Calculated properties

Gd₂O₂(SO₄) [C2/c] by HSE06 → computed minimum direct energy gap 7.05 eV
Gd2Si2O7 [Pnma], interstitial H by r²SCAN → single-atom hydrogen binding energy in the host -2.42 eV, excess volume of the cell with one added H atom over the pristine cell 1.3 Å³, change in total magnetization of the cell upon insertion of one H atom 1 Bohr magnetons